{"formula": "the gas-phase ion-pair formation e⁻ + HfCl(OMe)2 → HfCl(OMe)⁺ + OCH3⁻ + e⁻", "xc": "r²SCAN-D4//ωB97X-D3(BJ)", "remark": "not checked against measurements", "thermochemical threshold energy at 0 K [eV]": 10.37}